First-principles data

* orthorhombic Ge₂MoSi₂Ti (Amm2): SOGGA DOS near E_F (about ±0.2 eV) 0.413 states/eV per atom
* PdIr2Si2 (P-3m1): LDA DOS near E_F (about ±0.2 eV) 0.541 states/eV per atom